Computed values

According to PBE, the (001) surface of Pd4Se [P-421c] (8.5 Å film) (remark: doubtful: it includes the strain energy of another functional's geometry) has a specific surface energy of 1.1 J/m².
According to rigid-ion Morse (force field), the (100) ordered Ge0.5Si0.5O2 surface [P-421m] (t_film = 6.5 Å) has a specific surface energy of 1.9 J/m².
According to PBE, the (10-11) surface of Ni3Au2 [R-3m] (9.4 Å film) (remark: doubtful: it includes the strain energy of another functional's geometry) has a specific surface energy of 1.4 J/m².
At the PBEsol level, the (10-10) surface of wurtzite CuCl [P63mc] (6.6 Å film) (remark: doubtful: it includes the strain energy of another functional's geometry) shows a specific surface energy of 0.1 J/m².
According to PBEsol, the (11-20) surface of Mo2C [P-3m1] (7.7 Å film) (remark: doubtful: it includes the strain energy of another functional's geometry) has a specific surface energy of 3.4 J/m².
At the PBEsol level, the (100) surface plane of magnesium tin oxide (Mg2Sn3O8) [C2/m] (t_film = 14.8 Å) shows a specific surface energy of 0.5 J/m².
At the PBE level, the (100) surface plane of NiCuAl intermetallic [I4mm] (t_film = 5.8 Å) (remark: doubtful: it includes the strain energy of another functional's geometry) shows a specific surface energy of 1.8 J/m².
At the vdW-DF level, the (11-20) surface of Al2NP [R3m] (8.7 Å film) (remark: doubtful: it includes the strain energy of another functional's geometry) shows a specific surface energy of 0.6 J/m².